First-principles data

At the r²SCAN level, NiCo3SiGe (Pm, monoclinic) shows an average bond length from Ge to its 10 closest atoms of 2.439 Å and an average bond length from Si to its 10 closest atoms of 2.420 Å.